Calculated properties

crystal	space group	case	method	remark	substitution energy [eV]
BaLaO	P4/nmm	S_O, 1 in 8	r2SCAN+rVV10	-	3.71
Ga₆Al₂As₇Sb	Pmm2	Se_As (site 3 of 4), 1 in 14	hybrid DFT (HSE06)	doubtful: it includes the strain energy of another functional's geometry	0.79
PtSSe	-	As_Se (site 2 of 3) in a sheet, 1 in 9	hybrid DFT (HSE06)	doubtful: it includes the strain energy of another functional's geometry	1.25
Y₃Ag₃SnSe₈	R3̄m	Pb_Ag, 1 in 6	GAM	doubtful: it includes the strain energy of another functional's geometry	-0.89
W₃Se₂Te₄	P3m1	N_Se (site 2 of 2), 1 in 8	r2SCAN+rVV10	-	1.50
A15 Nb₃Si	Pm3̄n	Sb_Si, 1 in 8	DFT (PBEsol)	-	0.44
In₄Ga₄As₃Sb₅	Pmm2	Se_As (site 3 of 3), 1 in 6	DFT (PBEsol)	doubtful	-0.17
YFe₂GeP	I4mm	As_P, 1 in 5	PET-MAD-S 1.6 (machine-learned potential)	-	0.94
silver indium disulfide	Pmn2₁	As_S (next to 1 Ag and 3 In), 1 in 16	DFT (PBEsol)	-	0.67
SrNbIr₂Al	I4̄m2	W_Nb, 1 in 5	DFT (r2SCAN)	-	1.03
K2TiSnO6	P4mm	Pb substituting for Sn, 1 in 4	DFT (LDA)	doubtful: it includes the strain energy of another functional's geometry	2.53
ordered Cd₀.₅Zn₀.₅O	Cmmm	Al_Cd, 1 in 8	SevenNet-0 (machine-learned potential)	-	-4.18
Ge₉Si₅	Imm2	P_Ge (site 1 of 9), 1 in 18	BLYP	doubtful: it includes the strain energy of another functional's geometry	0.55
orthorhombic calcium titanium trioxide	-	Sc_Ti, 1 in 8	DFT (PBEsol)	doubtful	1.98
ordered Mg₀.₂₅Hg₀.₇₅S	P4̄3m	Cl_S, 1 in 32	DFT (PBEsol)	-	-0.30
ZnMoO4	P2/c	Au substituting for Mo, 1 in 4	DFT (PBEsol)	-	9.88
ordered AlAs₀.₂₅Sb₀.₇₅	I4̄2m	Sn_Al (site 1 of 2), 1 in 16	DFT (r2SCAN)	-	1.40
SnSi₄CGe₄	I4̄m2	P_C, 1 in 5	SOGGA	doubtful: it includes the strain energy of another functional's geometry	-3.25
BaSc₂Te₄	Cmcm	Pb_Sc, 1 in 8	vdW-DF3-opt2	doubtful: it includes the strain energy of another functional's geometry	2.90
ordered Hg₀.₆Zn₀.₄Se	Cm	Bi_Hg (site 2 of 3), 1 in 9	hybrid DFT (HSE06)	doubtful: it includes the strain energy of another functional's geometry	1.59
MgSc6SnN8	P-42m	Nb substituting for Sn, 1 in 4	DFT (PBEsol)	-	-2.02
TaMo3Se7Te	P1	Sb substituting for Se (site 1 of 7), 1 in 14	r2SCAN+D3(BJ)	-	2.02
ordered Sr₀.₅Ca₀.₅Si₂	I4̄m2	Mg_Ca, 1 in 5	OFR2	doubtful: it includes the strain energy of another functional's geometry	2.12
RhIn₂	P4/mmm	Co_Rh, 1 in 8	DFT (r2SCAN)	-	1.44
CuBiSe₂	Pnma	As_Se (4-fold site), 1 in 16	hybrid DFT (HSE06)	doubtful: it includes the strain energy of another functional's geometry	1.43
MnRh₂In	Fm3̄m	Zn_In, 1 in 8	DFT (PBEsol)	not the ground state	0.31
Ba4IrO6	R-3c	Sb substituting for Ir, 1 in 4	DFT (r2SCAN)	doubtful	-2.70
Hf4FeGa	P4/mcc	Pb substituting for Ga, 1 in 4	r2SCAN+rVV10	doubtful: it includes the strain energy of another functional's geometry	1.00
HfSeTe	Cm	Sb substituting for Te (site 4 of 5), 1 in 10	r2SCAN+D3(BJ)	-	1.64
Cu7Ge	Fm-3m	Bi substituting for Ge, 1 in 4	BLYP	doubtful: it includes the strain energy of another functional's geometry	1.21
iron pernitride	Pnnm	Zn_Fe, 1 in 8	DFT (r2SCAN)	-	0.70
Sc₁₀Sb₃Te₃	P6̄2m	I_Te, 1 in 6	DFT (r2SCAN)	-	1.59